Calculated properties

With r2SCAN+rVV10, we obtain for an O atom (bonded to C and Hf, and to Si of the surface) of intact adsorbed Hf(MeCp)2Me(OMe) on SiO2 (amorphous, dried, strained and exposed Si, free OH: 1.4/nm²) (coverage 0.69 per nm²) (remark: one small patch, and a learned potential made the glass; the surface is metastable, as it has a lower form) a d_O-C of 1.45 Å, a d_O-Hf of 2.27 Å, a d(O–Si_surf) of 1.70 Å and a Δz above the uppermost heavy atom of the adsorbate-free surface of 0.6 Å. Calculations on an O atom (bonded to C and Al; accepting 2 H bonds from N) of intact adsorbed AlMe2(OiPr) on amorphous Si3N4 with NH2 and NH surface densities of 4.3 and 4.3 nm⁻², respectively (coverage 0.86 per nm²) with r2SCAN+rVV10 (remark: one small patch, and a learned potential made the glass; the surface is metastable, as it has a lower form) yield a d_O-C of 1.42 Å, a d_O-Al of 1.77 Å, a minimum H-to-acceptor distance in H-bonds accepted from nitrogen donors of 2.04 Å and a Δz above the uppermost heavy atom of the adsorbate-free surface of 0.6 Å. With r2SCAN+rVV10, we obtain for an O atom (in C8H10ORu; bonded to C, and to Ru of the surface) of reacted RuCpEt(CO)2 (split into C8H10ORu (on Ru) and CO (on Ru)) on Ru(0001) (clean surface) (coverage 0.99 per nm²) (remark: other products may be lower) a d_O-C of 1.22 Å, a d(O–Ru_surf) of 2.32 Å and a Δz above the uppermost heavy atom of the adsorbate-free surface of 2.2 Å.